Calculated properties

With WC, we obtain for In5Al2P4As3 (R3m, #160) (+0.8% equibiaxial strain in (0001)) a calculated band gap of 0.49 eV.